Compound; Symmetry; System; Theory; Remark; Result
monoclinic ordered In0.5Al0.5S; C2/c; -; DFT (r2SCAN); -; volume 24.8 Å^3/atom
BaSbAs; P21/m; +1% uniaxial strain along [001]; DFT (r2SCAN); doubtful; mean density of states in a window of roughly ±0.2 eV centred on E_F 0.292 states/eV per atom
rhombohedral Mg4Pd3Au; R-3m; -; hybrid DFT (HSE06); -; enthalpy of formation -0.79 eV/atom
Ca2AlTaO6; Fm-3m; on the lattice of Sr2AlTaO6; DD-r²SCANH; -; "energy at which optical absorption first reaches 10 per micrometre 6.790 eV; R(589 nm) 9.990 %; RI at 589 nm 1.924; imaginary part of the refractive index at 589 nm 0.000; RI at 193 nm 2.524; imaginary part of the refractive index at 193 nm 0.036"
Ge3Si4C3; Cm; at 12 GPa; hybrid DFT (HSE06); -; volume 12.9 Å^3/atom
tetragonal La4Sc2O; I4/mmm; -; DFT (LDA); -; volume 28.7 Å^3/atom
trigonal W2Sn3S3Se7; P3m1; -; r²SCAN+rVV10; -; calculated energy band gap 0.00 eV
orthorhombic Zr2AgAuZn4; Amm2; -; hybrid DFT (HSE06); -; volume 17.3 Å^3/atom